DFT results

Q: What does PBEsol + non-self-consistent spin-orbit coupling on rescaled r²SCAN geometries give for a free-standing 3.02 nm thick (0001) film of Os (P63/mmc) (14 atomic layers, 300 K, current along [1-100]) (remark: not checked against measurements)?
A: The ballistic conductance per width (Fermi level shifted by -0.2 eV) is 45.6 G₀/nm, the ballistic conductance per width (Fermi level shifted by -0.1 eV) is 45.5 G₀/nm, the ballistic conductance per width (Fermi level shifted by +0.1 eV) is 46.0 G₀/nm and the ballistic conductance per width (Fermi level shifted by +0.2 eV) is 46.3 G₀/nm.

Task: estimate the rev-vdW-DF2 on r²SCAN+rVV10 geometries result for one CH4 molecule in amorphous SiO2 (remark: not checked against measurements; a learned potential made the glass).
Answer: solution energy at the lowest site (from the free gas, negative if bound, median over 5 cells) -0.29 eV

Task: estimate the RPA+rSE@PBEsol//r²SCAN+rVV10 result for the TiCl4/monoclinic HfO2(001) adsorption system, bare surface (undissociated, 0.95 molecules/nm²) (remark: not checked against measurements; the surface is metastable, as it has a lower form; at best metastable, as a reacted form is lower in r2SCAN+rVV10).
Answer: adsorption energy (negative if bound) -2.97 eV

Q: What does hybrid DFT (HSE06) give for cubic InPdLi2 (F-43m, #216) (structure optimized with r2SCAN)?
A: The ballistic conductance per area (across the (001) plane) is 0.856 ×10¹⁵ S/m², the ballistic conductance per area (across the (110) plane) is 0.817 ×10¹⁵ S/m² and the ballistic conductance per area (across the (111) plane) is 0.843 ×10¹⁵ S/m².